Simulation summary

Compound, Space group, Theory, Atomic volume [Å³/atom]
MgZn2Se3, P3m1, r2SCAN, 24